DFT results

Task: estimate the PBE result for Co3Ag (Pmmm).
Answer: density of states within about 0.2 eV of the Fermi energy 1.089 states/eV per atom, average electron speed at the Fermi level 2.780 10⁵ m/s, spin polarisation of the electronic states near the Fermi level -71.49 % and maximum site-projected spin moment 1.712 μB